At the HSE06 hybrid DFT level, Hg<sub>2</sub>GeSiP<sub>4</sub> (I-4) shows a ΔH<sub>f</sub> of -0.1 eV atom⁻¹.

At the r2SCAN meta-GGA level, hexagonal gallium(III) sulfide shows a ΔH<sub>f</sub> of -0.8 eV atom⁻¹. Measurements on Ga2S3 (Cc) find a formation enthalpy of -122.8 kcal/mol, or -1.065 eV/atom (298 K).

At the r2SCAN meta-GGA level, GaAl4P4As (Cm) shows a ΔH<sub>f</sub> of -0.7 eV atom⁻¹.

According to GAM, FeCoPt<sub>6</sub> (Fm-3m) has a ΔH<sub>f</sub> of -0.1 eV atom⁻¹.

According to SevenNet-0 (machine-learned potential), Sc6ZnSb2 (P-62m) has a ΔH<sub>f</sub> of -0.7 eV atom⁻¹.

At the r2SCAN meta-GGA level, FeCo<sub>2</sub>Pt (P4mm) (remark: doubtful: it includes the strain energy of another functional's geometry) shows a ΔH<sub>f</sub> of -0.1 eV atom⁻¹.

According to GGA-PBEsol, NbNi<sub>2</sub> (P6<sub>3</sub>/mmc) has a ΔH<sub>f</sub> of -0.2 eV atom⁻¹.

At the HSE06 hybrid DFT level, Na2TlPO4 (I-42m) shows a ΔH<sub>f</sub> of -2.0 eV atom⁻¹.